DFT results

GGA-PBEsol predicts that the band of the O-H stretch of hydrogen-bonded OH bonded to Hf and Si (one mode per cell) at the reacting site before the step O-HfI3* + NH3 → O-HfI2(NH2)* + HI (earlier: HfI4 binds at O-H and loses I as HI) on alpha-cristobalite SiO2 (101) surface carrying 4.9 × 10¹⁴ single silanols/cm² (A_cell = 1.6 nm²) (remark: not checked against measurements) has an IR intensity per cell from the dynamic dipole normal to the surface of 8.8 km/mol. r2SCAN+rVV10 gives the band of the antisymmetric deformation of BH3 bonded to Si (the higher in wavenumber of 2 such; one mode per cell) at the reacting site after the step B2H6(g) → BH3* + BH3(g) (at two neighbouring top atoms (bare Si and bare Si)) on H-terminated Si(111) (apart from the reaction site) (A_cell = 1.2 nm²) (remark: not checked against measurements; the product may have lower forms) an IR intensity per cell from the dynamic dipole normal to the surface of 0.0 km/mol.